## η-MgZn2 in P63/mmc
revTPSS results
remark: doubtful: it includes the strain energy of another functional's geometry
ΔH$_f$: -0.13 eV/atom
measured: formation enthalpy -32.7 kJ/mol (MgZn2 type (C14), 298 K)

## PbLi$_2$NP in P4/mmm
RPBE results
ΔH$_f$: 0.01 eV/atom

## AlGaN$_2$ in P3m1
DFT-PBEsol results
ΔH$_f$: -1.02 eV/atom

## MoWTa$_4$C$_6$ in P3m1
DFT-PBE results
ΔH$_f$: -0.38 eV/atom

## TiZrSiGe in Pmm2
DFT-PBE results
remark: doubtful: it includes the strain energy of another functional's geometry
ΔH$_f$: -0.50 eV/atom

## ZnGe$_2$HfO$_5$ in P3m1
rVV10 results
ΔH$_f$: -1.86 eV/atom

## RuNb$_3$CN$_2$ in I4mm
DFT-r2SCAN results
ΔH$_f$: -0.58 eV/atom

## Ni$_3$Zn$_3$FeGe in P4mm
PBE+rVV10L results
remark: doubtful: it includes the strain energy of another functional's geometry
ΔH$_f$: -0.07 eV/atom

## Be$_2$HgS$_2$Se in Imm2
PW91 results
ΔH$_f$: -0.67 eV/atom

## Pt$_4$S$_3$Se$_5$ in P3m1
DFT-PBEsol results
remark: doubtful: it includes the strain energy of another functional's geometry
ΔH$_f$: -0.39 eV/atom

## Ge2Ga2Te5 in P-3m1
optB88-vdW results
ΔH$_f$: -0.17 eV/atom

## HfGeO$_4$ in P-4m2
MS2 results
remark: doubtful: it includes the strain energy of another functional's geometry
ΔH$_f$: -2.35 eV/atom